RbTaMoO6 [C2]
functional: r2SCAN
net spin moment: 0.00 Bohr magnetons per atom